DFT results

compound & system & method & remark & result \\
\hline
decomposition of adsorbed Al(CH$_{3}$CH(CH$_{2}$)CH$_{3}$)F$_{2}$ to surface-bound Al(CH$_{3}$CH(CH$_{2}$)CH$_{3}$)F and one F adatom on the Al-terminated (100) surface of NiAl & - & r2SCAN+rVV10//rev-vdW-DF2 & the same calculation in rev-vdW-DF2 missed its lab check & activation energy (E$_{a}$) relative to the adsorbed reactant state 0.54 eV; transition-state energy referenced to the vapour-phase reactant -2.46 eV \\
surface reaction HCOOH_ads → CHOH_ads + O_ads on Ru(0001) with 2.9 × 10¹⁴ cm⁻² of preadsorbed CH$_{2}$CHCH$_{2}$ & surface cell area 1.02 nm² & r2SCAN+rVV10//rev-vdW-DF2 & the same calculation in rev-vdW-DF2 missed its lab check on clean surfaces' barriers & activation energy (E$_{a}$) relative to the adsorbed reactant state 0.70 eV; transition-state destabilisation relative to the clean surface, both energies referenced to the gas (positive = less stable) 0.20 eV \\
the reaction CH3CH2OH* → CH2CH2OH* + H* on Rh(111) precovered with 1.3 hfac per nm² & 1.57 nm² cell, hfac: hexafluoroacetylacetonate & optB88-vdW//rev-vdW-DF2 & the same calculation in rev-vdW-DF2 missed its lab check on clean surfaces' barriers & activation energy (E$_{a}$) relative to the adsorbed reactant state 0.79 eV; reverse activation barrier from the separately adsorbed products 0.62 eV \\
the reaction HfHCp(NH)Cl* → HfH(NH)Cl* + (Cp)* on Hf/N-terminated HfN(100) & - & optB88-vdW//rev-vdW-DF2 & the same calculation in rev-vdW-DF2 missed its lab check; a much lower path may exist & activation energy (E$_{a}$) relative to the adsorbed reactant state 1.53 eV \\
the reaction CH3CO* → CH2CO* + H* on Pt(111) & - & r2SCAN+rVV10//rev-vdW-DF2 & the same calculation in rev-vdW-DF2 missed its lab check & activation energy (E$_{a}$) relative to the adsorbed reactant state 1.01 eV \\
dissociation of adsorbed H$_{2}$ into 2 adsorbed H atoms on Ir(211) at an EtCp coverage of 2.2 nm⁻² & surface cell area 1.82 nm² & optB88-vdW//rev-vdW-DF2 & the same calculation in rev-vdW-DF2 missed its lab check on clean surfaces' barriers; the saddle is mainly another motion than the bond's breaking & activation energy (E$_{a}$) relative to the adsorbed reactant state 0.09 eV; reverse activation barrier from the separately adsorbed products 1.21 eV \\
the reaction MoF3* → MoF2* + F* on Mo/Si-terminated tetragonal MoSi2(110) & - & rev-vdW-DF2 & this method missed its lab check & activation energy (E$_{a}$) relative to the adsorbed reactant state 0.72 eV \\
Ru(CH$_{3}$C(CH$_{2}$)CH$_{3}$)Cl(CO)$_{3}$* → RuCl(CO)$_{3}$* + CH$_{3}$C(CH$_{2}$)CH$_{3}$* on the Al/Ru-terminated RuAl(110) surface & - & r2SCAN+rVV10//rev-vdW-DF2 & the same calculation in rev-vdW-DF2 missed its lab check; a ligand is bound by another atom than usual; the barrier may be far too high, as the path may not begin at the reactant's lowest pose; the slab's lower magnetic state isn't used & activation energy (E$_{a}$) relative to the adsorbed reactant state 1.54 eV \\
surface step P(CH$_{3}$)$_{3}$* → P(CH$_{3}$)$_{2}$* + CH$_{3}$* on aluminum/copper-terminated η2-CuAl(001), cell axes b < c < a & - & optB88-vdW//rev-vdW-DF2 & the same calculation in rev-vdW-DF2 missed its lab check & activation energy (E$_{a}$) relative to the adsorbed reactant state 1.69 eV; transition-state energy referenced to the vapour-phase reactant 0.27 eV \\
Rh(CH$_{2}$CHCH$_{2}$)(CO)$_{2}$* → Rh(CH$_{2}$CHCH)(CO)$_{2}$* + H* on Si-terminated RhSi(011) (MnP type, b < a < c) with 7.6 Cl nm⁻² preadsorbed & surface cell area 1.58 nm² & rev-vdW-DF2 & this method missed its lab check on clean surfaces' barriers; the layer rearranges into a higher form than its reference, and a lower one may exist; the barrier may be too low, as DFT didn't follow the whole path & activation energy (E$_{a}$) relative to the adsorbed reactant state 1.09 eV; transition-state energy referenced to the vapour-phase reactant -0.15 eV; transition-state destabilisation relative to the clean surface, both energies referenced to the gas (positive = less stable) 1.29 eV \\
CH$_{3}$CH$_{2}$CH$_{3}$* → CH$_{3}$CH$_{2}$CH$_{2}$* + H* step on the (101) face of Al/Cu-terminated θ-CuAl$_{2}$ & - & RPBE//rev-vdW-DF2 & the reactant is unbound in this method, so this means little & activation energy (E$_{a}$) relative to the adsorbed reactant state 1.86 eV \\
dissociation step cyclo[C(CH$_{2}$CH$_{3}$)(SiI$_{3}$)CHCHCHCH]_ads → CpEt_ads + SiI$_{3}$_ads on the CoSi$_{2}$(110) slab with Co and Si in its terminating layer & - & r2SCAN+rVV10//rev-vdW-DF2 & the same calculation in rev-vdW-DF2 missed its lab check & activation energy (E$_{a}$) relative to the adsorbed reactant state 0.40 eV; transition-state energy referenced to the vapour-phase reactant -0.91 eV \\